Computed values

SiH2Cl2 adsorbed on TiN(111), with a full layer of O in the places of the next N, coverage 1.08 per nm², intact | r2SCAN+rVV10 (remark: an idealized termination) | minimum nonbonded Cl(ads)···Ti(surf) distance 3.89 Å | largest Si-Cl bond length change upon adsorption 0.002 Å | largest Si-H bond length change upon adsorption 0.000 Å